PBEsol gives the (100) facet of HgAgRbTe2 (space group C2/m) (d_slab = 13.7 Å) a γ_surf of 0.17 J m-2.
r2SCAN predicts that the (010) facet of Ni5Mn (space group Cmmm) (d_slab = 10.5 Å) (remark: doubtful) has a γ_surf of 2.52 J m-2.
PBEsol predicts that the (010) facet of FeTlBr3 (space group Pnma) (d_slab = 3.8 Å) has a γ_surf of 0.04 J m-2.
PBEsol predicts that the (11-20) facet of PtU (space group R-3m) (d_slab = 8.5 Å) has a γ_surf of 1.87 J m-2.
HSE06 gives the (0001) facet of GaZn8Au6 (space group R-3) (d_slab = 10.7 Å) (remark: doubtful: it includes the strain energy of another functional's geometry) a γ_surf of 1.02 J m-2.
PET-OMat-S (machine-learned potential) gives the (100) facet of Ru4VGe3 (space group I4/mmm) (d_slab = 8.4 Å) a γ_surf of 1.32 J m-2.
r2SCAN gives the (11-20) facet of NiCoV2Si2 (space group R-3m) (d_slab = 3.8 Å) (remark: doubtful) a γ_surf of 1.90 J m-2.
MACE-MPA-0 (machine-learned potential) gives the (110) facet of CoRh2Se6 (space group C2/m) (d_slab = 7.2 Å) a γ_surf of 0.82 J m-2.
HSE06 predicts that the (110) facet of ZnNiTi4 (space group P4/mmm) (d_slab = 8.4 Å) (remark: doubtful: it includes the strain energy of another functional's geometry) has a γ_surf of 1.83 J m-2.
rSCAN predicts that the (110) facet of SnZrS4 (space group Imma) (d_slab = 7.7 Å) (remark: doubtful: it includes the strain energy of another functional's geometry) has a γ_surf of 0.42 J m-2.
MACE-MPA-0 (machine-learned potential) predicts that the (001) facet of TiHfGe (space group I4/mmm) (d_slab = 7.4 Å) has a γ_surf of 1.71 J m-2.
r²SCAN+D4 predicts that the (11-20) surface of Ca2AuO2Br (space group R-3m) (5.7 Å film) has a γ_surf of 0.85 J m-2.